Calculated properties

compound, system, theory, remark, "reverse barrier height E_b,rev [eV]"
clean (2×2)-reconstructed GaN(0001) with gallium adatoms, "reaction SiH4(g) → SiH3* + H* (dissociative adsorption; SiH3 goes to the Ga adatom and H to the Ga rest atom) at an adatom and the nearest rest atom (bare Ga and bare Ga), 1.05 nm² surface cell", RPBE//r2SCAN+rVV10, r2SCAN+rVV10 missed its lab check on barriers; other bonds change too; the product isn't quite the equation's, 0.98